Simulation summary

Formula  Case  Method  Remark  Result
amorphous In-Zn-O with In:Zn = 1:3  O atom (bonded to 1 In and 3 Zn at 1.93 to 2.26 Å), melt-quench model no. 3, without defects  r²SCAN with semicore states  such values missed their lab check; a learned potential made the glass  oxygen-17 quadrupolar coupling C_Q -2.20 MHz
amorphous HfO2 with 6.7 OH per nm²  N atom (bonded to 3 C, and to Hf of the surface) of intact adsorbed NEt3, coverage 0.84 per nm²  PBEsol ΔSCF on r²SCAN+rVV10 geometries  not checked against measurements; one small patch, and a learned potential made the glass  core-level N 1s binding-energy shift (relative to N bonded to 3 C in gaseous NEt3) -0.36 eV
clean (0001) surface of ruthenium  reaction Ti(NMe2)4 → C8H23N4Ti* + H* (by C-H scission; Ti(NMe2)4 = tetrakis(dimethylamido)titanium) at a full inhibitor layer of butanethiol (bound by BuSH → C4H9S* + ½ H2; 5.7 per nm²), less one molecule per cell,, cell footprint 1.57 nm²  r²SCAN+rVV10  not checked against measurements; a product has no bond to the surface, and might desorb  ΔE, separated reactants → adsorbed products 0.34 eV
P21/c HfO2 with 25% Zr on the cation sublattice in a layered arrangement that sequentially fills neighboring cation planes normal to the polar-phase a axis  variable-cell relaxation to zero stress, Hf24Zr8O64 supercell  r²SCAN+rVV10  -  mean q_B(Zr) 2.69 e; mean q_B(Hf) 2.72 e; mean q_B(O) -1.36 e